DFT results

| crystal | space group | method | remark | ΔE$_f$ [eV/atom] |
|---|---|---|---|---|
| LuNiAs | P63/mmc | HSE06 | - | -1.16 |
| In2AlGa3P6 | P1 | r2SCAN | - | -0.50 |
| rhombohedral MnCaF$_6$ | R$\bar{3}$m | HSE06 | - | -3.02 |
| rhombohedral AlZr$_2$C | R$\bar{3}$m | vdW-DF3-opt1 | - | -0.72 |
| orthorhombic BiMg$_4$Sr$_2$Sb$_3$ | Amm2 | r2SCAN | - | -0.77 |
| monoclinic Hf$_2$SnS$_2$Se$_4$ | C2 | LDA | doubtful: it includes the strain energy of another functional's geometry | -1.03 |
| Ca3InO | Pm-3m | BEEF-vdW | - | -1.43 |
| tetragonal SnPd$_5$As | P4/mmm | PET-MAD-S 1.6 (machine-learned potential) | - | -0.49 |
| Si3Ge2C | Imm2 | revTPSS | doubtful: it includes the strain energy of another functional's geometry | 0.13 |
| tetragonal BeLi$_2$SiSe$_4$ | I$\bar{4}$ | TM | - | -0.88 |
| hexagonal ZnLaSi | P6$_3$/mmc | PBEsol | - | -0.67 |
| Mn2Pt3 | I4/mmm | PBEsol | not the ground state | -0.22 |
| Ga3PAs2 | P3m1 | PBEsol | - | -0.34 |
| Pb6HgSe7 | I4/mmm | r2SCAN+rVV10 | - | -0.58 |
| monoclinic barium calcium tungsten oxide (Ba$_2$CaWO$_6$) | C2/m | PBEsol | - | -2.90 |
| trigonal Sn$_3$S$_2$Se$_4$ | P3m1 | HSE06+D3(BJ) | - | -0.49 |